Computed values

With PBEsol, we obtain for In₃As₂P (I-4m2) (remark: without LO-TO splitting) a highest phonon wavenumber at q = 0 (without LO–TO splitting) of 297 cm⁻¹. With RPA@r2SCAN, we obtain for Ti₂Ru₃Sn (P-3m1) a ΔH_f of -0.72 eV/atom.